Formula; Space group; Method; CIE L*; CIELAB a*; CIELAB b*; Chroma in the CIE L*a*b* colour space
Ti2CSb; R-3m; r²SCAN; 78; -3; 15; 15
Mn2CoGe; P4/mmm; r²SCAN; 75; 2; 1; 2
LuRuGa2; P21/m; r²SCAN; 77; -1; 5; 5
YPdZn4; Cmcm; r²SCAN; 87; -1; 10; 10
Hf3PtAu2Zn3; P-62m; r²SCAN; 79; -4; 2; 4
Ni2FeO4; Fd-3m; r2SCAN+U; 51; -9; 3; 9
Pt3AgAu2; P-3m1; r²SCAN; 83; 0.00; 4; 4
CuSn; Pnma; r²SCAN; 89; -3; 2; 3
Mg2Rh9Ir; P4/mmm; r²SCAN; 90; 1; 4; 4
Ca2ZnAl7; P4mm; r²SCAN; 82; 1; -4; 4
NiBiAs; Pmn21; r²SCAN; 83; 0.00; 2; 2
Ca3Pd20Si6; Fm-3m; r²SCAN; 77; 5; 5; 7